compound; symmetry; system; functional; remark; result
rock salt GaN with Mg on 25% of the cation sites and Ge on 25% of the cation sites; -; stress-free, one quasi-random Ga24Mg12Ge12N48 cell; HSE06 on r2SCAN+rVV10 geometries; the same calculation in r2SCAN+rVV10 missed its lab check; ΔE vs. wurtzite (B4) 616.8 meV per formula unit
aqueous cleavage of the Si-C bond of SiF3-CH=CH2 (a cluster model of a low-k film, as made or after a plasma) by HF; -; plus 3 explicit H2O, etchant conc. 1 M, proceeding associatively; ωB97M-V/SMD//B3LYP-D4; this method missed its lab check; "gas-phase electronic contribution to the activation free energy at 25 °C 95.4 kJ/mol; solvation contribution to the Gibbs free energy of activation (implicit solvent, 25 °C) -37.8 kJ/mol; ZPE correction to the activation free energy at 25 °C -1.1 kJ/mol; thermal enthalpy term in the activation free energy at 25 °C 0.2 kJ/mol; entropic component of the activation free energy (−TΔS, 25 °C) 49.9 kJ/mol"
clean AlN(10-10) slab; -; "surface Al atom (bonded to H and 3 N; 0.1 Å above the adsorbate-free surface's top heavy atom; one of 2 alike) beside reacted trisilylamine (split into H7NSi3 (on N) and 2 × H (on Al)), surface coverage 1.08 nm⁻²"; r2SCAN ΔSCF on r2SCAN+rVV10 geometries; "its lab check passed, but had no case like this; other products may be lower"; "ΔEB(Al 2p3/2) relative to the substrate line 0.37 eV; initial-state component of the Al 2p3/2 binding energy shift with respect to the substrate line 0.21 eV; relaxation contribution to the Al 2p3/2 chemical shift with respect to the substrate peak 0.16 eV"
amorphous SiO2 with 4.1 OH/nm²; -; band of the symmetric C-H stretch of CH3 bonded to O (3 modes per cell) at the reacting site before the step O-H* + O-Hf(OMe)3* → (O)2Hf(OMe)2* + MeOH (earlier: Hf(OMe)4 monomer binds at O-H and loses OMe as MeOH), 1.5 nm² surface cell; rev-vdW-DF2; one small patch, and a learned potential made the glass; ⟨d⟩ of the stretching bonds 1.104 Å
the aqueous cleavage of the Mo-O bond of MoO2(OH)-OMoO2OH (a cluster model of MoO3) by HF; -; 3 further explicit waters, etchant at 1 mol/L, a path on which the metal first binds the new group; LC-ωPBE-D3(BJ)/SMD//B3LYP-D4; "this method missed its lab check; the change with temperature is unreliable; the metal has fewer neighbors than in many solids, so may react far more easily than its film; the metal may hold too few waters; ωB97M-V's barriers on metals are below measured ones; forms with a further bridge, which can be much lower, were left out"; log10(k_Eyring/s⁻¹) per bond at 80 °C with 1 mol/L etchant 6.2
In-Zn-O in the amorphous phase (In:Zn at. ratio 1:1); -; "O atom (bonded to 2 In and 2 Zn; 2.81 Å from the defect) at an O vacancy (charge +2; the missing O was bonded to 2 In and 2 Zn; nearest metals In at 2.4 Å, In at 2.7 Å, Zn at 2.7 Å, Zn at 2.7 Å and Zn at 2.7 Å)"; r2SCAN; "not checked against measurements; a learned potential made the glass; without the cell's charged background, about 0.2 eV higher per unit of positive charge; with the core hole its sign may differ"; "O 1s binding energy shift in the initial-state approximation, relative to the O mean in the pristine film 0.37 eV; initial-state chemical shift of the O 1s XPS binding energy from the same atom's defect-free value 0.25 eV"
cubic NiSi2; Fm-3m; substitutional Au impurity at the Ni site (Au_Ni); r2SCAN; -; "partial charge on gold from Bader analysis -1.74 e; atomic magnetic moment of gold 0 μB; defect relaxation volume 15.7 Å3; shortest Au-Si interatomic distance 2.50 Å"
isolated slab with 6 metal-atom layers built from bulk P42/nmc HfO2 in the (001) orientation; -; indexing cell 3.6 Å × 3.6 Å × 5.2 Å, NH3 uptake of 1 per 25 Å² per side; HSE06 on r2SCAN+rVV10 geometries; "not checked against measurements; the film left that phase as it relaxed, and what it became depends on the search; the bare film is only metastable"; energy of adsorption on the initially bare film, per NH3 (negative when energetically favoured) -1.585 eV